DFT results

| Formula | Symmetry | System | experiment | Functional | E_vac − EF [eV] |
|---|---|---|---|---|---|
| L21 AlTiCo2 (111) surface | - | Co termination above Al | - | r2SCAN meta-GGA | 3.81 |
| Ti3Te (110) surface | I-4, no. 82 | Ti termination above Ti and Ti | - | r2SCAN meta-GGA | 3.29 |
| EuRhGe3 | I4mm | (001) surface, ending in half a plane of Eu over Rh | - | r2SCAN meta-GGA | 2.64 |
| InSc4N3 (10-11) surface | P63/mmc, no. 194 | In termination above Sc, Sc, N, ScN, In, N, Sc, Sc, Sc (out of ScN), Sc, N, N, N and ScN | - | r2SCAN meta-GGA | 3.13 |
| Ir2Ni3 (01-15) surface | R-3m, no. 166 | Ir2Ni3 termination above Ir2Ni3 | - | r2SCAN meta-GGA | 5.17 |
| Pd25Ge9 (10-10) surface | P-3, no. 147 | Pd termination above Pd and Pd4Ge3 | - | r2SCAN meta-GGA | 4.74 |
| FeCo3Ga2 | P-3m1 | (0001) surface, ending in half a plane of Co over Ga, Co and Ga | - | r2SCAN meta-GGA | 4.43 |
| V3TiN4 (210) surface | Pm-3m, no. 221 | V2N2 termination above TiVN2 | - | r2SCAN meta-GGA | 3.57 |
| SnFe7N2 (100) surface | P4/mmm, no. 123 | Fe4N2 termination above Fe3Sn | - | r2SCAN meta-GGA | 4.17 |
| PdMgSi (001) surface | P21/c, no. 14 | Mg termination above Si | - | r2SCAN meta-GGA | 3.78 |
| PdLaP (10-10) surface | P63/mmc, no. 194 | a half layer of La termination above PdP | - | r2SCAN meta-GGA | 1.76 |
| Ni2La3P2N3 (103) surface | I4/mmm, no. 139 | La termination above Ni | - | r2SCAN meta-GGA | 2.70 |
| AlB2-type yttrium disilicide (10-10) surface | - | Si termination above Y | YSi2 (phase not stated): work function 3.48 eV (thermionic emission) | r2SCAN meta-GGA | 4.56 |
| MnAsS (010) surface | Pmn21, no. 31 | S termination above Mn | - | r2SCAN meta-GGA | 5.63 |
| Ir5Mg2SiB2 (210) surface | P4/mbm, no. 127 | MgIrSi (out of Mg2Ir3Si) termination above Mg | - | r2SCAN meta-GGA | 4.58 |
| Al8Cu4Nd (110) surface | I4/mmm, no. 139 | NdCu2 termination above 2 Al | - | r2SCAN meta-GGA | 3.14 |
| antiperovskite InCo3N (100) surface | - | Co2N termination above CoIn | - | r2SCAN meta-GGA | 4.33 |
| RhLaCa2 (021) surface | Cmcm, no. 63 | La termination above Rh | - | r2SCAN meta-GGA | 2.61 |
| La2InGe2 | P4/mbm | (100) surface, ending in half a plane of In over Ge | - | r2SCAN meta-GGA | 3.55 |
| Ti4N3 (010) surface | Cmmm, no. 65 | Ti2N2 termination above Ti2N | - | r2SCAN meta-GGA | 2.88 |
| GaCu6O8 (110) surface | Fm-3m, no. 225 | a half layer of O termination above a half layer of Cu, a half layer of O and Cu2GaO4 | - | r2SCAN meta-GGA | 5.36 |
| Cu4Ti7S16 | R3m | (10-14) surface, ending in Cu over Ti4S8 | - | r2SCAN meta-GGA | 5.25 |
| SrAl2H2 | P-3m1 | (10-11) surface, ending in H over Al | - | r2SCAN meta-GGA | 3.82 |
| Mo2Ti2C3 (100) surface | C2/m, no. 12 | C termination above TiMo | - | r2SCAN meta-GGA | 5.83 |
| Ca8Ga2Al | C2/m | (100) surface, ending in Ca over Al | - | r2SCAN meta-GGA | 2.78 |
| Ru3Mo (10-10) surface | P-6m2, no. 187 | MoRu termination above 2 Ru | - | r2SCAN meta-GGA | 4.48 |
| La4As3O4 | Amm2 | (010) surface, ending in La4As3O4 over La4As3O4 | - | r2SCAN meta-GGA | 2.41 |
| Mn2CoSn | Imm2 | (011) surface, ending in Mn over Co | - | r2SCAN meta-GGA | 3.62 |
| La6Si7Br3 (011) surface | Pmmn, no. 59 | Br termination above Si | - | r2SCAN meta-GGA | 3.13 |
| Sn3In3Mg2 (010) surface | Pmmm, no. 47 | Mg2Sn2 termination above In3Sn | - | r2SCAN meta-GGA | 3.86 |
| Al20Ti2Pr (100) surface | Fd-3m, no. 227 | 2 Al termination above PrAl4 | - | r2SCAN meta-GGA | 4.10 |
| Sc5BSe4 (001) surface | I4/m, no. 87 | Sc5BSe4 termination above Sc5BSe4 | - | r2SCAN meta-GGA | 3.15 |